Calculated properties

compound, symmetry, case, theory, longest distance from O to its first shell of neighbours [Å], strain normal to the (010) plane [%]
TiGeO4, Cmmm, +1% biaxial strain in the (010) plane, PBEsol, 1.985, -0.251